crystal & system & theory & remark & result \\
\hline
SiMe2Cl2 adsorbed on Ir(111), with a quarter layer of O in fcc hollows (2×2) & molecularly adsorbed at 0.98 per nm² & rev-vdW-DF2 & at best metastable, as a reacted form is lower in r2SCAN+rVV10 & shortest bond from adsorbate Cl to surface Ir 2.59 Å \\
AlCl4 adsorbed on Al/Ir-terminated IrAl(110) & - & rev-vdW-DF2 & - & shortest bond from adsorbate Cl to surface Ir 2.56 Å; shortest bond from adsorbate Cl to surface Al 2.67 Å; longest Al-Cl bond length within the adsorbate 2.20 Å \\